Crystal & Space group & Functional & Remark & ΔH$_{f}$ [eV atom⁻¹] \\
\hline
W$_{3}$P$_{2}$N & P-62c & vdW-DF2 & doubtful: it includes the strain energy of another functional's geometry & 0.11 \\
Ba$_{6}$ZrO$_{8}$ & Fm-3m & DFT-HSE06 & - & -2.87 \\
BaMg2PNO8 & P3 & DFT-r2SCAN & - & -2.20 \\
La$_{5}$GaSe$_{4}$ & I4/m & DFT-r2SCAN & doubtful: it includes the strain energy of another functional's geometry & -1.97 \\
SrLa2Cu6 & P6/mmm & DFT-PBEsol & - & -0.10 \\
Re2VSe5Te & Cm & r2SCAN+D3(BJ) & - & -0.42 \\
MnIrCl$_{6}$ & C2 & r2SCAN+rVV10 & - & -1.07 \\
LaNb$_{2}$Al$_{4}$ & I4/mmm & DFT-HSE06 & doubtful: it includes the strain energy of another functional's geometry & -0.44 \\